Calculated properties

When a (110)-oriented surface of Ag₂MgSiTe₄ (No. 82) is calculated with r²SCAN, the γ_surf is 0.4 J/m^2.